{"formula": "BaCoSi2O6", "sg": "C2/c", "xc": "r²SCAN+U", "largest atomic magnetic moment [μB]": 2.64, "magnetic polarization J [T]": 0.00, "ferromagnetic stabilization energy relative to the lowest competing magnetic order [meV per magnetic atom]": -1}
{"formula": "FeRu(BO3)2", "sg": "P-1", "xc": "r²SCAN+U", "largest atomic magnetic moment [μB]": 3.56, "magnetic polarization J [T]": 0.00, "ferromagnetic stabilization energy relative to the lowest competing magnetic order [meV per magnetic atom]": -7}
{"formula": "Li2CoGeS4", "sg": "Pc", "xc": "DFT-r2SCAN", "largest atomic magnetic moment [μB]": 2.35, "magnetic polarization J [T]": 0.00, "ferromagnetic stabilization energy relative to the lowest competing magnetic order [meV per magnetic atom]": -1}
{"formula": "MnVMoO6", "sg": "Pc", "xc": "DFT-r2SCAN", "largest atomic magnetic moment [μB]": 3.41, "magnetic polarization J [T]": 0.75, "abs((N_↑ − N_↓)/(N_↑ + N_↓)) at E_F [%]": 100, "ferromagnetic stabilization energy relative to the lowest competing magnetic order [meV per magnetic atom]": 23}
{"formula": "KYbV2O7", "sg": "C2", "xc": "DFT-r2SCAN", "largest atomic magnetic moment [μB]": 0.94}
{"formula": "SrEu(HF2)2F2", "sg": "P4mm", "xc": "DFT-r2SCAN", "remark": "the magnetic order is undecided", "largest atomic magnetic moment [μB]": 6.80, "magnetic polarization J [T]": 0.59, "ferromagnetic stabilization energy relative to the lowest competing magnetic order [meV per magnetic atom]": 0.0}
{"formula": "MoSiSe3", "sg": "P-1", "xc": "r²SCAN+rVV10", "largest atomic magnetic moment [μB]": 1.53, "magnetic polarization J [T]": 0.00, "ferromagnetic stabilization energy relative to the lowest competing magnetic order [meV per magnetic atom]": -281}
{"formula": "Cs2MnZnAs2", "sg": "Pccm", "xc": "r²SCAN+rVV10", "largest atomic magnetic moment [μB]": 4.09, "magnetic polarization J [T]": 0.00, "ferromagnetic stabilization energy relative to the lowest competing magnetic order [meV per magnetic atom]": -195}
{"formula": "Cu2Mn3Te4", "sg": "P-42m", "xc": "r²SCAN+rVV10", "largest atomic magnetic moment [μB]": 4.27, "magnetic polarization J [T]": 0.00, "ferromagnetic stabilization energy relative to the lowest competing magnetic order [meV per magnetic atom]": -231}
{"formula": "CoCrO3", "sg": "Pnma", "xc": "r²SCAN+U", "largest atomic magnetic moment [μB]": 2.61, "magnetic polarization J [T]": 0.25, "abs((N_↑ − N_↓)/(N_↑ + N_↓)) at E_F [%]": 100, "ferromagnetic stabilization energy relative to the lowest competing magnetic order [meV per magnetic atom]": -69}
{"formula": "Co3Al", "sg": "Fm-3m", "xc": "DFT-r2SCAN", "largest atomic magnetic moment [μB]": 2.10, "magnetic polarization J [T]": 1.26, "abs((N_↑ − N_↓)/(N_↑ + N_↓)) at E_F [%]": 58, "ferromagnetic stabilization energy relative to the lowest competing magnetic order [meV per magnetic atom]": 95}
{"formula": "CaEuSi2P4", "sg": "I-4", "xc": "r²SCAN+rVV10", "largest atomic magnetic moment [μB]": 6.81, "magnetic polarization J [T]": 0.47, "ferromagnetic stabilization energy relative to the lowest competing magnetic order [meV per magnetic atom]": 1}
{"formula": "Na6VI8", "sg": "Fm-3m", "xc": "r²SCAN+rVV10", "remark": "the magnetic order is undecided", "largest atomic magnetic moment [μB]": 2.71, "magnetic polarization J [T]": 0.00, "ferromagnetic stabilization energy relative to the lowest competing magnetic order [meV per magnetic atom]": 0.0}
{"formula": "MgCoFeO4", "sg": "Imma", "xc": "DFT-HSE06", "largest atomic magnetic moment [μB]": 3.98, "magnetic polarization J [T]": 0.16, "ferromagnetic stabilization energy relative to the lowest competing magnetic order [meV per magnetic atom]": -306}
{"formula": "La4Fe3O12", "sg": "R-3", "xc": "DFT-r2SCAN", "largest atomic magnetic moment [μB]": 3.44, "magnetic polarization J [T]": 0.00, "abs((N_↑ − N_↓)/(N_↑ + N_↓)) at E_F [%]": 0.0, "ferromagnetic stabilization energy relative to the lowest competing magnetic order [meV per magnetic atom]": -3}
{"formula": "ordered K1.5Na0.5WTcO6", "sg": "R-3m", "xc": "r²SCAN+rVV10", "largest atomic magnetic moment [μB]": 1.22, "magnetic polarization J [T]": 0.00, "ferromagnetic stabilization energy relative to the lowest competing magnetic order [meV per magnetic atom]": -348}
{"formula": "Sr2MnReO6 double perovskite", "xc": "DFT-r2SCAN", "largest atomic magnetic moment [μB]": 4.01, "magnetic polarization J [T]": 0.37, "abs((N_↑ − N_↓)/(N_↑ + N_↓)) at E_F [%]": 72, "ferromagnetic stabilization energy relative to the lowest competing magnetic order [meV per magnetic atom]": 15, "experiment": "saturation moment per atom = 0.28 μB (double perovskite, 4.2 K, at 5 T)"}
{"formula": "Na3Fe5O9", "sg": "P2_1", "xc": "r²SCAN+U", "largest atomic magnetic moment [μB]": 3.70, "magnetic polarization J [T]": 0.00, "ferromagnetic stabilization energy relative to the lowest competing magnetic order [meV per magnetic atom]": -295}
{"formula": "K3TiCl6", "sg": "P2_1/c", "xc": "r²SCAN+U+rVV10", "remark": "the magnetic order is undecided", "largest atomic magnetic moment [μB]": 0.83, "magnetic polarization J [T]": 0.04, "ferromagnetic stabilization energy relative to the lowest competing magnetic order [meV per magnetic atom]": 0.0}
{"formula": "Rb5Pb2Cr4O8", "sg": "Cm", "xc": "r²SCAN+rVV10", "remark": "the magnetic order is undecided", "largest atomic magnetic moment [μB]": 2.33, "magnetic polarization J [T]": 0.21, "abs((N_↑ − N_↓)/(N_↑ + N_↓)) at E_F [%]": 99, "ferromagnetic stabilization energy relative to the lowest competing magnetic order [meV per magnetic atom]": -3}
{"formula": "BiMnSe2Br", "sg": "R-3m", "xc": "r²SCAN+rVV10", "largest atomic magnetic moment [μB]": 4.55, "magnetic polarization J [T]": 0.00, "ferromagnetic stabilization energy relative to the lowest competing magnetic order [meV per magnetic atom]": -1}
{"formula": "CoPd3Pt2", "sg": "P-62m", "xc": "DFT-r2SCAN", "largest atomic magnetic moment [μB]": 2.39, "magnetic polarization J [T]": 0.56, "abs((N_↑ − N_↓)/(N_↑ + N_↓)) at E_F [%]": 70, "ferromagnetic stabilization energy relative to the lowest competing magnetic order [meV per magnetic atom]": 97}
{"formula": "Ni5O6", "sg": "C2/m", "xc": "DFT-r2SCAN", "largest atomic magnetic moment [μB]": 1.56, "magnetic polarization J [T]": 0.00, "ferromagnetic stabilization energy relative to the lowest competing magnetic order [meV per magnetic atom]": -89}
{"formula": "Ac4NiMn2PdO12", "sg": "R-3", "xc": "r²SCAN+U", "largest atomic magnetic moment [μB]": 2.95, "magnetic polarization J [T]": 0.46, "ferromagnetic stabilization energy relative to the lowest competing magnetic order [meV per magnetic atom]": 39}